DFT results

## 3R-MoSe2 [R3m], +2.4% biaxial strain in the (0001) plane, other dimensions held
SOGGA11 results
calculated smallest direct gap: 1.254 eV
measured: unstrained MoSe2 (2H, P63/mmc): smallest direct gap 1.6 eV